According to r2SCAN meta-GGA, MgCdZr2Ni4In2 (Amm2) (remark: doubtful: the cell and its end members may not have kept one structure) has an enthalpy of mixing ΔH_mix from the Cmmm end members MgZrNi2In and CdZrNi2In of -1.250 meV atom⁻¹.